When EuZn2 (Imma) is calculated with HSE06, the heat of formation is -0.2 eV per atom.